compound	symmetry	case	functional	remark	surface energy [J/m²]
AgAl6	I4/mmm	(101) surface, 8.6 Å film	LDA	doubtful: it includes the strain energy of another functional's geometry	1.21